DFT results

Calculations on NiMn2O4 (nickel manganite) (Imma) with r2SCAN+U yield a mean on site force constant (Ni) of 225 N/m, a mean on site force constant (Mn) of 296 N/m and a mean on site force constant (O) of 201 N/m.
With r2SCAN+rVV10, we obtain for PbC4NH5S2 (P-1) a nearest neighbours (N–H) of 1.02 Å, a nearest neighbours (H–C) of 1.09 Å, a nearest neighbours (C–C) of 1.40 Å, a nearest neighbours (C–S) of 1.76 Å and a nearest neighbours (Pb–S) of 2.68 Å.
With r2SCAN+U and HSE06, we obtain for fresnoite-type Ba2VSi2O8 a largest longitudinal e of 0.82 C/m², a largest longitudinal d of 10.4 pC/N, a largest shear d of 22.5 pC/N, a size of hydrostatic d of 6.1 pC/N, a largest longitudinal g of 112 mV m/N and a largest thickness coupling k2 of 6.9 %.
With HSE06 with spin–orbit coupling, we obtain for hole transport in RbAlO2 (rubidium aluminate) (Fd-3m) a Seebeck coefficient at 900 K (doping 1e+18 per cm³) of 840 μV/K, a Seebeck coefficient at 900 K (doping 1e+19 per cm³) of 642 μV/K, a Seebeck coefficient at 900 K (doping 1e+20 per cm³) of 443 μV/K and a Seebeck coefficient at 900 K (doping 1e+21 per cm³) of 244 μV/K.